harmonic transition-state theory on RPBE//rev-vdW-DF2 run on Mo(PF3)6* → Mo(PF3)5* + PF3* on CO/Mo(110) (CO precoverage = 8.0 nm⁻²), surface cell area 1.75 nm² (remark: may be too fast, as any rise to the separated fragments isn't counted) finished: decadic logarithm of the reactive sticking coefficient at 300 °C in the absence of blocking by the layer = -21.5
harmonic transition-state theory on r2SCAN+rVV10//rev-vdW-DF2 run on elementary step CH3CH(CH3)OH* ⟶ CH3CH(CH3)O* + H* on a Ru(0001) surface precovered with 4-isopropyltoluene at 0.6 nm⁻², 1.59 nm² cell, cymene: p-cymene (remark: the same calculation in rev-vdW-DF2 missed its lab check on clean surfaces' barriers; any barrier to entering the layer is left out; may be too fast, as any rise to the separated fragments isn't counted) finished: decadic logarithm of the reactive sticking coefficient at 300 °C in the absence of blocking by the layer = -0.1
harmonic transition-state theory on RPBE//rev-vdW-DF2 run on the reaction Rh(C2H4)2(Cp)* → Rh(C2H4)2* + (Cp)* on Rh(111) precovered with 3.8 NH per nm², 1.57 nm² cell (remark: any barrier to entering the layer is left out; only an estimate, as no saddle converged; may be too fast, as any rise to the separated fragments isn't counted) finished: decadic logarithm of the reactive sticking coefficient at 300 °C in the absence of blocking by the layer = -20.6